DFT results

formula; space group; system; theory; remark; energy of formation [eV]
Sr3Al2Hf3O12; R3; neutral O interstitial, 40-atom cell, from the pure elements; r2SCAN; doubtful: the cells may differ in a second way, such as a distortion that only some of them made, so their differences needn't come from the stated change; 0.00
trigonal TiPt3Te8; P-3m1; neutral titanium-on-platinum antisite defect (Ti(Pt)) (site 1 of 2), pure-element reservoirs, 36-atom supercell; r2SCAN+rVV10; doubtful: it includes the strain energy of another functional's geometry; -0.30
orthorhombic ScRh4Ga3; Pmmm; neutral vacancy on the gallium sublattice (V(Ga)) (next to 6 Ga and 8 Rh), pure-element reservoirs, 32-atom supercell; PBEsol; -; 1.95
tetragonal ordered Ba1.5Ca0.5Mg; P4/mmm; neutral vacancy on the magnesium sublattice (V(Mg)), pure-element reservoirs, 24-atom supercell; PBEsol; -; 0.71
monoclinic Mg2Zn4S5Se; Cm; neutral vacancy on the sulfur sublattice (V(S)) (site 5 of 5), pure-element reservoirs, 36-atom supercell; r2SCAN; -; 4.11
tetragonal Ir4CuGa3; I4/mmm; neutral gallium-on-copper antisite defect (Ga(Cu)), pure-element reservoirs, 32-atom supercell; PBEsol; -; -1.12
CuI; -; neutral iodine-on-copper antisite defect (I(Cu)) in a sheet, I-rich case, periodic cell with 36 atoms; PET-OMat-S (machine-learned potential); doubtful: a label or description may not fit the structure that was computed; -0.28
orthorhombic CrIr5; Amm2; neutral vacancy on the iridium sublattice (V(Ir)) (site 2 of 5), Cr-rich case, periodic cell with 36 atoms; PBEsol; -; 1.86
orthorhombic Cr3GeC; Cmcm; neutral carbon-on-germanium antisite defect (C(Ge)), pure-element reservoirs, 30-atom supercell; PBEsol; -; 2.11
trigonal LiYMo3O8; P3m1; neutral vacancy on the oxygen sublattice (V(O)) (next to 1 Li), pure-element reservoirs, 26-atom supercell; SCAN; doubtful: it includes the strain energy of another functional's geometry; 5.74
trigonal BaSi2; -; neutral interstitial nickel atom (Ni(i)), Si-rich case, periodic cell with 54 atoms; HSE06; doubtful: it includes the strain energy of another functional's geometry; 0.59
rhombohedral Ba2Pd3In; R-3m; neutral vacancy on the palladium sublattice (V(Pd)), pure-element reservoirs, 24-atom supercell; r2SCAN; -; 1.18
triclinic CsMnTe2; P-1; neutral interstitial lithium atom (Li(i)), pure-element reservoirs, 32-atom supercell; r2SCAN+rVV10; doubtful: it includes the strain energy of another functional's geometry; -1.01
hexagonal Sc10Ga3Bi3; P-62m; neutral vacancy on the bismuth sublattice (V(Bi)), pure-element reservoirs, 32-atom supercell; PBEsol; -; 3.16
monoclinic Y6C3Se2; C2/m; neutral vacancy on the selenium sublattice (V(Se)), pure-element reservoirs, 33-atom supercell; PBEsol; -; 4.18
trigonal Ti3AgS6; P-31c; neutral silver-on-titanium antisite defect (Ag(Ti)) (site 1 of 2), pure-element reservoirs, 40-atom supercell; PBEsol; -; 5.42
monoclinic ordered InP0.5Sb0.5; Pm; neutral vacancy on the antimony sublattice (V(Sb)) (site 2 of 3), pure-element reservoirs, 24-atom supercell; PBEsol; -; 2.13
triclinic WSe6ICl6; P-1; neutral chlorine-on-selenium antisite defect (Cl(Se)) (site 3 of 3), pure-element reservoirs, 28-atom supercell; rMS-RPBEl; doubtful: it includes the strain energy of another functional's geometry; -0.04
monoclinic ordered Hf0.5Zr0.5SnO4; Pm; neutral zirconium-on-tin antisite defect (Zr(Sn)) (site 1 of 2), pure-element reservoirs, 24-atom supercell; PBEsol; -; -5.72
monoclinic Tl2PbHfSe4; C2/c; neutral vacancy on the lead sublattice (V(Pb)), pure-element reservoirs, 32-atom supercell; PET-OMAD-S (machine-learned potential); -; 1.97
monoclinic ZrCu5Al7; C2; neutral zirconium-on-aluminum antisite defect (Zr(Al)) (next to 9 Al, 4 Cu and 1 Zr), pure-element reservoirs, 26-atom supercell; MACE-MPA-0 (machine-learned potential); -; 0.34
monoclinic Rh3NiB2; C2/m; neutral vacancy on the nickel sublattice (V(Ni)), pure-element reservoirs, 36-atom supercell; BLYP; doubtful: it includes the strain energy of another functional's geometry; -0.37
AgCu3In; P-1; neutral In vacancy, 30-atom cell, from the pure elements; HSE06; doubtful: it includes the strain energy of another functional's geometry; 1.30
NiTeS2; R-3m; neutral Te vacancy, 28-atom cell, from the pure elements; HSE06; doubtful: it includes the strain energy of another functional's geometry; -1.23
Cd2SnO4; Pbam; neutral Sn vacancy, 28-atom cell, from the pure elements; PBEsol; -; 11.04
tetragonal CsKPdH4; I-4m2; neutral interstitial hydrogen (H(i)), pure-element reservoirs, 56-atom supercell; PBEsol; -; 0.69
FrTl2Cl3; I4/mmm; neutral Tl-on-Fr antisite, 30-atom cell, from the pure elements; r2SCAN+rVV10; -; 1.87
ZrNi4Ga; F-43m; neutral Zr-on-Ni antisite, 24-atom cell, from the pure elements; AM05; doubtful: it includes the strain energy of another functional's geometry; 1.13
tetragonal TaRu2Pt; P4/mmm; neutral vacancy on the platinum sublattice (V(Pt)), pure-element reservoirs, 32-atom supercell; r2SCAN+SOC; doubtful: it includes the strain energy of another functional's geometry; 4.06
Ge3SSeTe; P1; neutral Te-on-Se antisite (3-fold site), 36-atom cell, from the pure elements; optB88-vdW; doubtful: it includes the strain energy of another functional's geometry; 0.46
Rb2KRhCl6; P-3m1; neutral H interstitial, 30-atom cell, from the pure elements; r2SCAN+D3(BJ)-ATM; doubtful: it includes the strain energy of another functional's geometry; 1.11
rhombohedral Si6C; R3m; neutral interstitial silicon (Si(i)), Si-rich case, periodic cell with 42 atoms; PET-OMat-S (machine-learned potential); -; 0.51